We ran r2SCAN+rVV10 on cubic Ti2Rh6B (111) [Fm-3m, #225] (t_film = 18.0 Å) and found that its surface energy γ is 2.81 J/m².

When orthorhombic ordered Hg0.5Zn0.5S (010) [Pmn2_1, #31] (t_film = 8.0 Å) is calculated with GGA-PBEsol, the surface energy γ is 0.28 J/m².

We ran BEEF-vdW on GdNi7O12 [Im-3] and found that its density of electronic states g(E) within roughly 0.4 eV on either side of the Fermi level is 0.608 states/eV per atom, its near-EF spin polarization is -17.12 % and its maximum local spin moment is 6.750 Bohr magnetons.

We ran r2SCAN+rVV10 on orthorhombic Cu7Zn2Ga2 (010) [Imm2, #44] (t_film = 16.2 Å) and found that its workfunction is 4.48 eV.

We ran DFT-LDA on Ir substituting for Ti in columbite titanium(IV) oxide (1 in every 8 substituted) and found that its cell spin magnetic moment is 1 Bohr magnetons and its maximum local spin moment is 0.523 Bohr magnetons.

When a two-dimensional crystal of monoclinic ZrSe2Cl2 [C2/m, #12] (layer number N = 1) is calculated with HSE06+D3, the EA is 4.10 eV.

We ran r2SCAN+D3(BJ) on monoclinic Hf2TaS5Te [Cm, #8] and found that its formation energy from the elements is -1.50 eV atom⁻¹.

We ran GGA-PBEsol on tetragonal ScHfIr2 (100) [I4/mmm, #139] (t_film = 6.6 Å) and found that its density of electronic states g(E) within roughly 0.2 eV on either side of the Fermi level is 0.603 states/eV per atom.